LDA predicts that a BaTiO3-based perovskite alloy with 4 Na on the Ba sublattice and 4 Nb on the Ti sublattice per 8 formula units (single quasirandom supercell relaxed to zero stress, Cc, pseudocubic axes ordered a ≤ b ≤ c) (remark: not checked against measurements) has an a-axis length of 3.923 Å, a lattice parameter b of 3.950 Å, a c-axis length of 3.950 Å, a volume per f.u. of 61.21 Å^3, a mean angle subtended at a shared anion by adjacent octahedral cations of 172.9 degrees and a maximum deviation from 90° of the angles between lattice vectors of 0.4 degrees.
HISS predicts that N on As's site next to interstitial H in zinc-blende GaAs (F-43m) (net spin 1 μB at charge 0 and 0 μB at charge -1, in a metastable form at charge 0) (remark: from an extrapolated curve; such values missed their lab check) has an E_rel (q = 0, from the q = -1 geometry) of 1.06 eV.
rev-vdW-DF2 predicts that the surface reaction SiH3N(CH3)2* → SiH2N(CH3)2* + H* on silicon-terminated NbSi2(10-12) precovered with 7.8 CH3/nm² (1.53 nm² of surface per periodic cell) (remark: this method missed its lab check on clean surfaces' barriers; the surface itself rearranges; may include a further rebuilding of the surface; getting through the layer probably has a higher barrier; it binds differently on the clean surface) has a ΔE_a,app (covered − clean), with gas-phase reference states of 1.70 eV.
PBEsol on r2SCAN+rVV10 geometries gives a short-circuited Pt(111)/wurtzite AlN(0001)/Pt(111) capacitor (8 cation planes thick, fcc Pt strained to fit the film, single domain, with 1/3 O added for each outermost cation at its top interface, polarized away from the top interface) (remark: not checked against measurements; an electrode reconstructed; an interface reacted) an out-of-plane electric field E_z inside the film (negative if antiparallel to P) of 0.8 MV/cm.
PBEsol on r2SCAN geometries gives a Na-on-Si substitution in IrSi (Pnma) (element-rich limits at μ_i = μ_i(pure element) or where a vacancy formation energy reaches zero, other compounds neglected) (remark: not checked against measurements; may not be converged with the cell's size) a Na impurity formation energy in the Ir-rich limit, referenced to bulk Na of 2.40 eV and a Na impurity formation energy in the Si-rich limit, referenced to bulk Na of 3.85 eV.
HSE06 ΔSCF on r2SCAN+rVV10 geometries gives an Al atom (in C4H10Al; bonded to 2 C, and to Ge of the surface) of reacted AlEt3 (split into C4H10Al (on Ge) and C2H5 (on Ge)) on unpassivated germanium (100) in the p(2×2) tilted-dimer structure (adsorbed at an areal density of 0.78/nm²) (remark: not checked against measurements; other products may be lower) a ΔE_B(Al 2p3/2) vs. gas-phase Al(C2H5)3 (Al bonded to 3 C) of -1.09 eV.
r2SCAN predicts that an ordered substitutional alloy with Mn occupying 1/16 of the Cu sites in Cu (Fm-3m) (Cu15Mn, neutral, Im-3m symmetry) (remark: good to about 1 Å³) has a (V_alloy − V_host) per Mn atom of 3.7 Å^3.
r2SCAN+rVV10 on rev-vdW-DF2 geometries gives an ordered monolayer of the silanetriol C10H7F17O3Si (O-H* + R-Si(OH)3 → O-Si(OH)2R* + H2O, R = 1H,1H,2H,2H-perfluorodecyl) on Si(111), with one OH on each top Si atom (2.61 molecules per nm², 1 per cell) (remark: not checked against measurements; the silanes aren't cross-linked) a monolayer formation energy per molecule from the uncoated substrate and the vapor (negative values favorable) of -1.76 eV.
r2SCAN+rVV10 gives the band of the bend of OH bonded to two Hf (the 4th highest in wavenumber of 5 such; one mode per cell) at the reacting site before the step O-H* + RuCp2 → O-Ru(C5H5)* + CpH on hydroxylated m-HfO2(-111) surface (OH coverage: 2.3 nm⁻² terminal, 2.3 nm⁻² bridging) (cell covering 1.3 square nanometres) (remark: not checked against measurements) a surface-normal component of the infrared intensity per cell of 66 km/mol.
PBEsol on r2SCAN geometries predicts that an extra Ag atom in organosilicate glass (SiCOH) with one methyl group to three Si (charge +2, Fermi level at mid-gap, mean over cells' lowest sites) (remark: not checked against measurements; the glass is a bond-switching model) has an E_sol (ref. bulk Ag) of 5.99 eV and an incorporation energy relative to an isolated Ag atom of 2.90 eV.
r2SCAN gives Sb-for-Mo substitution in amorphous Mo2C (unweighted average over sites) (remark: not checked against measurements; a learned potential made the glass) a substitution energy with bulk Sb and bulk Mo as reference states of 1.55 eV.
r2SCAN+rVV10 gives a 3-layer stack of α-In2Se3-type Ga2Se3 (fourfold side up) in AcBbA BaCcB CbAaC stacking (site order: bottom to top, uppercase = anion) (remark: not checked against measurements; rough, as the gap is nearly or fully closed) an interlayer binding energy per interface of 16.70 meV/Å^2, an electrostatic potential jump from the vacuum below to the vacuum above of 2688.0 mV and a vertical 2D polarization (up is positive) of 23.80 pC/m.